Simulation summary

α-quartz SiO₂(0001) with a geminal silanol density of 9.7 nm⁻², intact adsorbed AlEt3, coverage = 0.70/nm2 by r²SCAN on r²SCAN+rVV10 geometries → shift of the vacuum level by the adsorbate (relative to the adsorbate-free surface) 0.21 eV
the reaction Ti(CH3CH(CH3)O)2(NH2)* → Ti(CH3CH(CH3)O)2(NH)* + H* on N/Ti-terminated TiN(100) by rev-vdW-DF2 (remark: this method missed its lab check) → activation barrier from the adsorbed reactant 0.90 eV